Q: What does DFT-LDA give for inverse perovskite Sc3InN (-3.6% uniaxial strain parallel to [110])?
A: The density of electronic states g(E) within roughly 0.2 eV on either side of the Fermi level is 0.463 states/eV per atom.

Task: estimate the optB86b-vdW result for Au4Al2Sn3BiSb2 (I-42m).
Answer: density of electronic states g(E) within roughly 0.4 eV on either side of the Fermi level 0.409 states/eV per atom

Q: What does DD-RSH-CAM give for rhombohedral F6 Sn1 Zn1 (R-3)?
A: The theoretical VBM–CBM gap is 10.75 eV.

Task: estimate the BEEF-vdW result for rhombohedral Bi2 Li4 Sr1 (R-3m).
Answer: me* 0.33 m0